Calculated properties

At the r²SCAN level, a neutral vacant Al site (site 2 of 4) in ordered Ga₀.₁₂₅Al₀.₈₇₅N (Fmm2) (48-atom cell) (remark: doubtful: the moment doesn't fit the electron count, so bands are partly filled on this k-mesh) shows a total magnetic moment per cell of 2.778 Bohr magnetons and a max. atomic spin moment ms of 0.427 Bohr magnetons.

According to PBEsol+U, Cl substituting for O (next to 2 Al, 1 Fe and 1 Mg) in MgFeAlO₄ (magnesium iron aluminum oxide) (Imma) (1 in 16) (remark: doubtful: the moment doesn't fit the electron count, so bands are partly filled on this k-mesh) has a total magnetic moment per cell of 0.594 Bohr magnetons and a max. atomic spin moment ms of 4.234 Bohr magnetons.

At the mBEEF level, a neutral vacant Cs site in Cs₂SiH₆ (Fm-3m) (36-atom cell) shows a total magnetic moment per cell of 0.999 Bohr magnetons and a max. atomic spin moment ms of 0.021 Bohr magnetons.

At the r²SCAN+D3(BJ) level, Hf substituting for La in Rb₃LaCl₆ (rubidium lanthanum chloride) (R-3) (1 in 4) shows a total magnetic moment per cell of 1 Bohr magnetons and a max. atomic spin moment ms of 0.561 Bohr magnetons.

According to BLYP+U, Lu substituting for Ca (site 1 of 2) in CaMoO4 (C2/m) (1 in 4) has a total magnetic moment per cell of 1 Bohr magnetons and a max. atomic spin moment ms of 0.636 Bohr magnetons.

At the r²SCAN level, Te substituting for Mg (site 2 of 2) in magnesium orthovanadate (Mg₃V₂O₈) (Cmce) (1 in 6) shows a total magnetic moment per cell of 2 Bohr magnetons and a max. atomic spin moment ms of 0.763 Bohr magnetons.

At the PBEsol level, Mo substituting for vanadium in Ti₇V₃Si₆ (titanium vanadium silicide) (P-62m) (1 in 6) (remark: doubtful) shows a total magnetic moment per cell of 2.165 Bohr magnetons.

According to LDA, Ni substituting for Ge in hexagonal-diamond Ge (P63/mmc) (1 in 48) (remark: doubtful) has a total magnetic moment per cell of 0.053 Bohr magnetons.

At the r²SCAN level, a neutral vacant Sr site (site 1 of 2) in Sr₂LaInTe₄ (strontium lanthanum indium telluride) (P2/m) (32-atom cell) (remark: doubtful: the moment doesn't fit the electron count, so bands are partly filled on this k-mesh) shows a total magnetic moment per cell of 1.001 Bohr magnetons and a max. atomic spin moment ms of 0.137 Bohr magnetons.

According to LDA, Ge substituting for Ga (site 4 of 7) in AlGa₇Se₇S (P3m1) (1 in 21) (remark: doubtful) has a total magnetic moment per cell of 0.241 Bohr magnetons and a max. atomic spin moment ms of 0.043 Bohr magnetons.

At the PBEsol level, Ti substituting for Al (next to 1 As and 3 Sb) in Al4PAsSb2 (P3m1) (1 in 36) shows a total magnetic moment per cell of 0.902 Bohr magnetons and a max. atomic spin moment ms of 0.568 Bohr magnetons.

According to PBEsol, Te substituting for Al in chalcopyrite copper aluminum diselenide (1 in 8) (remark: doubtful) has a total magnetic moment per cell of 0.323 Bohr magnetons and a max. atomic spin moment ms of 0.070 Bohr magnetons.